Computed values

Task: estimate the r2SCAN ΔSCF on r2SCAN+rVV10 geometries result for a C atom (in a molecule with no bond to the surface; bonded to H, O and C) of intact adsorbed benzaldehyde on α-cristobalite SiO₂ (101) with silanol number α_OH = 4.9 nm⁻² (single silanols) (coverage 0.61 × 10¹⁴ cm⁻²) (remark: its lab check passed, but had no case like this; less sure, as electrons probably drifted into a level that the hole pulls down).
Answer: core-level C 1s binding energy (from the vacuum level of the adsorbate-free surface, calibrated to one measured line) 293.27 eV